[DFT-r2SCAN] Pr2O2Te in I4/mmm: average LO phonon energy = 34 meV
[DFT-r2SCAN] omeiite (OsAs2) in Pnnm: average LO phonon energy = 32 meV